First-principles data

crystal & case & theory & result \\
\hline
gaseous Zn(dmp)2 & name: bis(3-dimethylaminopropyl)zinc & ωB97X-D3(BJ) & distance from the zinc centre to a ligand carbon atom 2.007 Å; distance from the zinc centre to a ligand nitrogen atom 2.305 Å; C–Zn–C angle 161 deg; minimum C-Zn-N angle 86 deg; max. bond angle C-Zn-N 106 deg; N–Zn–N angle 107 deg \\
ligand-exchange intermediate for B(CH2CH3)2(CH3)(g) + Zn(C2H5)2(g) → B(CH2CH3)3(g) + Zn(C2H5)(CH3)(g) & total spin 0, having both the existing and the new bonds & ωB97X-D3(BJ) & Zn–C separation for the bond created by the reaction 2.23 Å; MBO of the Zn–C bond that forms in the reaction 0.33 \\
saddle point for the gas-phase Ir(CH2CHCH2)(CO)3 + Zn(C2H5)2 → Ir(C2H5)(CO)3 + Zn(CH2CHCH2)(C2H5) ligand-exchange reaction & singlet pathway & ωB97X-D3(BJ) & bond-forming Zn···C distance 2.79 Å; Zn–C Mayer bond order (forming bond) 0.26 \\